Simulation summary

At the r2SCAN+rVV10//rev-vdW-DF2 level, the elementary step Si3H8* → SiH3SiH2SiH2* + H* on the Si termination of tetragonal WSi2(112) at 12.9 nm⁻² O precoverage (simulation cell of 1.24 nm² in the surface plane) (remark: the same calculation in rev-vdW-DF2 missed its lab check on clean surfaces' barriers; the surface itself rearranges; may include a further rebuilding of the surface) shows a reverse activation barrier from the separately adsorbed products of 1.63 eV and an energy of the transition state relative to the gas-phase reactant of 0.40 eV.

According to optB88-vdW//rev-vdW-DF2, the dissociation of adsorbed HCHO into adsorbed HCO and H on CH2CHCH2-precovered Ru(0001) (2.9 CH2CHCH2 per nm²) (simulation cell of 1.02 nm² in the surface plane) (remark: the same calculation in rev-vdW-DF2 missed its lab check on clean surfaces' barriers; an adsorbed state may be short-lived) has a reverse activation barrier from the separately adsorbed products of 0.51 eV.

According to optB88-vdW//rev-vdW-DF2, the elementary step Si3H8* → SiH3SiH2SiH2* + H* on the Si termination of tetragonal MoSi2(112) at 6.5 nm⁻² Br precoverage (simulation cell of 1.24 nm² in the surface plane) (remark: the same calculation in rev-vdW-DF2 missed its lab check on clean surfaces' barriers; the surface itself rearranges; the layer rearranges into a higher form than its reference, and a lower one may exist; the layer has a lower arrangement that the search missed) has a reverse activation barrier from the separately adsorbed products of 1.10 eV.

At the RPBE//rev-vdW-DF2 level, the elementary step SiHCl3* → SiHCl2* + Cl* on the Rh-precovered (20.2 per nm²) Si-terminated RhSi(011) surface of MnP type, axes b < a < c (simulation cell of 1.58 nm² in the surface plane) (remark: the saddle is mainly another motion than the bond's breaking) shows a reverse activation barrier from the separately adsorbed products of 2.70 eV and an energy of the transition state relative to the gas-phase reactant of 0.59 eV.